Calculated properties

## initially bare GaAs(110), after adsorbing 4.4 HCl per nm², 1.35 nm² cell
r2SCAN+rVV10 results
remark: from a provisional projection
mean H-As ICOHP (added H bonded to 1 As): -6.14 eV
mean H-As bond order ICOBI (added H bonded to 1 As): 0.93